Computed values

PBEsol gives ScCu2Ag3 (Imm2) an atomic volume of 15.8 Å³ per atom.
SevenNet-l3i5 (machine-learned potential) gives Fe2Co2Ni3Pd3 (Pc) (2 + 2 superlattice) an atomic volume of 12.6 Å³ per atom.
HSE06 predicts that tetragonal MgAl2Se2S2 (P-4, no. 81) (periodic 2/2 multilayer) has an atomic volume of 23.8 Å³ per atom.
PBEsol predicts that SrCaGe2N2 (P4mm) (1 + 1 superlattice) has an atomic volume of 16.9 Å³ per atom.